Computed values

TPSSh predicts that LuScB2O6 (space group R-3, #148) (remark: doubtful: it includes the strain energy of another functional's geometry) has a ΔH_mix relative to LuBO3 (R-3c) and ScBO3 (R-3c) of -1.429 meV/atom.